Compound & System & Theory & Remark & Result \\
\hline
clean (110) facet of Mo & bis(tert-butylimido)bis(dimethylamido)molybdenum adsorbed on a full inhibitor layer of aniline (bound by aniline → C6H6N* + ½ H2; 2.6 per nm²), less one molecule per cell,, 1.54 nm² surface unit cell & r²SCAN+rVV10 & - & minimum interatomic distance between H of the adsorbed molecule and Mo of the substrate surface 2.41 angstrom; height of the precursor's Mo relative to the undisturbed layer's topmost non-H atom 2.9 angstrom; total Bader charge of the adsorbed molecule -0.07 e \\
OH-terminated a-SiO2 (4.1 groups/nm²) following O–H* + Mo[N(CH3)2]4(g) → O–Mo[N(CH3)2]3* + HN(CH3)2(g) & H2 adsorbed, 1.45 nm² surface unit cell & r²SCAN+rVV10 & one patch of a glass that a learned potential made; the adsorbed molecule has a nearly broken bond; the slab has a lower form & minimum interatomic distance between H of the adsorbed molecule and Mo of the substrate surface 1.76 angstrom; maximum H–H bond extension Δr/r_0 in the molecule on adsorption 23 %; total Bader charge of the adsorbed molecule -0.16 e \\